DFT results

[DFT-HSE06] VAu7Cu8 intermetallic [C2/m], widely separated impurity pair (remark: doubtful: it includes the strain energy of another functional's geometry): pair interaction energy (negative = attractive) = -0.003 eV